Relaxed structures from a DFT study of W at the coincidence interface of Ir(111) with TiN(001)

They can include metastable forms and reference structures, such as a clean host or a free molecule. Learned potentials proposed many of the starting structures, and made any amorphous part.

A slab (Ir96N44Ti44W, net moment 1.1 μB), relaxed in r2SCAN with the first 38 atoms held:
185
Lattice="-2.7187 9.4178 0 -10.8748 0 0 0 0 32.82" pbc="T T F"
N -5.937 3.401 12.62
N -4.242 0.839 12.66
N -7.629 5.966 12.664
N -11.836 6.86 12.755
N -9.361 8.602 12.848
N -13.565 9.404 12.761
Ti -6.284 1.342 12.916
N -8.371 1.734 12.872
Ti -3.92 2.897 12.92
Ti -7.946 3.894 12.921
N -10.057 4.355 12.94
N -3.48 5.051 12.913
Ti -5.589 5.459 12.915
N -5.197 7.61 12.901
Ti -2.211 0.412 13.002
Ti -10.405 1.964 12.961
N -1.811 2.458 12.957
Ti -12.258 4.905 12.988
Ti -9.641 6.406 12.987
Ti -3.129 7.415 12.988
Ti -7.311 8.134 12.992
Ti -11.398 8.884 12.959
Ir -7.953 2.192 15.015
Ir -2.466 2.212 15.036
Ir -3.888 4.589 14.987
Ir -5.247 6.966 15.037
Ir -9.377 4.56 15.053
Ir -9.305 9.245 15.056
Ir -5.199 2.216 15.267
Ir -6.604 4.586 15.267
Ir -10.712 6.916 15.329
Ir -7.972 6.931 15.275
Ir -6.56 9.273 15.293
Ir -3.856 9.263 15.343
Ir -10.679 2.202 15.418
Ir -12.03 4.558 15.425
Ir -2.5 6.92 15.391
Ir -12.048 9.262 15.391
W -2.084 0.388 4.811
N -6.299 1.28 6.493
N -3.839 3.016 6.543
N -8.039 3.842 6.514
N -12.218 4.688 6.548
N -5.551 5.55 6.504
N -9.758 6.402 6.529
N -7.312 8.088 6.529
N -11.487 8.97 6.519
Ti -4.279 0.908 6.575
N -10.478 2.155 6.571
Ti -1.705 2.646 6.635
N -3.054 7.22 6.562
Ti -5.174 7.587 6.605
Ti -13.498 9.357 6.609
N -2.09 0.416 6.651
Ti -8.394 1.74 6.687
Ti -5.926 3.446 6.65
Ti -10.116 4.269 6.714
Ti -3.44 5.116 6.713
Ti -7.684 5.97 6.658
Ti -11.858 6.794 6.698
Ti -9.401 8.514 6.673
Ti -2.092 0.414 8.608
N -4.204 0.848 8.603
Ti -6.306 1.261 8.638
N -5.926 3.413 8.598
N -7.655 5.981 8.616
Ti -7.265 8.139 8.624
N -9.381 8.542 8.645
N -13.578 9.397 8.643
N -8.401 1.7 8.659
Ti -10.515 2.103 8.694
N -1.72 2.557 8.696
Ti -3.81 2.957 8.659
Ti -8.031 3.839 8.663
N -10.128 4.266 8.698
Ti -12.223 4.679 8.72
N -3.448 5.122 8.688
Ti -5.55 5.558 8.658
Ti -9.751 6.417 8.677
N -11.855 6.83 8.655
Ti -3.088 7.287 8.689
N -5.18 7.684 8.656
Ti -11.48 8.979 8.673
Ti -4.189 0.819 10.718
Ti -8.39 1.715 10.73
Ti -5.92 3.408 10.676
Ti -7.655 5.994 10.712
Ti -11.843 6.849 10.744
Ti -9.367 8.562 10.719
N -2.099 0.398 10.803
N -6.301 1.265 10.753
N -10.503 2.134 10.845
N -3.814 2.978 10.779
N -8.037 3.837 10.777
Ti -10.124 4.279 10.813
Ti -3.451 5.11 10.775
N -5.542 5.554 10.77
N -9.745 6.418 10.806
N -3.091 7.26 10.822
Ti -5.192 7.669 10.766
N -7.279 8.116 10.779
N -11.474 8.983 10.795
Ti -2.724 9.394 10.76
Ti -1.727 2.546 10.857
N -12.222 4.683 10.86
Ir -6.644 1.391 17.388
Ir -8.014 3.748 17.4
Ir -5.254 3.78 17.437
Ir -3.897 1.443 17.459
Ir -1.194 1.41 17.538
Ir -2.563 3.76 17.489
Ir -9.366 6.103 17.483
Ir -6.613 6.119 17.452
Ir -3.926 6.129 17.463
Ir -10.704 8.484 17.534
Ir -7.992 8.465 17.47
Ir -5.26 8.493 17.497
Ir -9.338 1.422 17.554
Ir -10.691 3.767 17.575
Ir -12.054 6.107 17.589
Ir -2.54 8.459 17.58
Ir -10.7 0.629 19.728
Ir -7.97 0.632 19.714
Ir -5.267 0.632 19.657
Ir -2.562 0.631 19.709
Ir -9.325 2.984 19.737
Ir -6.624 2.979 19.653
Ir -3.921 2.985 19.694
Ir -1.198 2.981 19.717
Ir -10.686 5.336 19.75
Ir -7.977 5.331 19.666
Ir -5.273 5.333 19.681
Ir -2.568 5.332 19.715
Ir -12.05 7.69 19.743
Ir -9.332 7.691 19.702
Ir -6.627 7.693 19.676
Ir -3.926 7.686 19.716
Ir -10.704 2.204 21.94
Ir -7.975 2.2 21.933
Ir -5.27 2.201 21.923
Ir -2.552 2.198 21.925
Ir -6.623 4.548 21.927
Ir -12.065 4.556 21.942
Ir -9.334 4.553 21.94
Ir -3.914 4.552 21.926
Ir -10.696 6.908 21.948
Ir -7.981 6.9 21.931
Ir -5.274 6.906 21.921
Ir -2.547 6.903 21.937
Ir -12.059 9.267 21.941
Ir -9.335 9.261 21.927
Ir -6.631 9.263 21.922
Ir -3.908 9.258 21.93
Ir -9.342 1.413 24.144
Ir -6.623 1.41 24.139
Ir -3.913 1.411 24.134
Ir -1.193 1.412 24.134
Ir -10.703 3.767 24.143
Ir -7.981 3.765 24.147
Ir -5.27 3.763 24.143
Ir -2.554 3.766 24.14
Ir -12.065 6.122 24.146
Ir -9.34 6.119 24.149
Ir -6.626 6.116 24.136
Ir -3.914 6.12 24.139
Ir -10.699 8.477 24.145
Ir -7.985 8.473 24.136
Ir -5.273 8.473 24.133
Ir -2.55 8.476 24.135
Ir -10.708 0.627 26.307
Ir -7.985 0.627 26.315
Ir -5.268 0.62 26.312
Ir -2.551 0.627 26.306
Ir -9.346 2.981 26.315
Ir -6.627 2.976 26.318
Ir -3.911 2.977 26.31
Ir -1.192 2.98 26.308
Ir -10.706 5.335 26.312
Ir -7.985 5.333 26.317
Ir -5.269 5.331 26.311
Ir -2.55 5.337 26.311
Ir -12.067 7.691 26.309
Ir -9.343 7.69 26.316
Ir -6.628 7.684 26.309
Ir -3.912 7.692 26.306
